DFT results

tetragonal GaAl₂PAs₂ (No. 119), +1.2% (001) biaxial strain
functional: GFN1-xTB (tight binding)
energy difference ΔE with respect to the unstrained lattice: 1.721 meV atom⁻¹
direction-averaged in-plane stress σ_ip (positive for tension): 1.032 GPa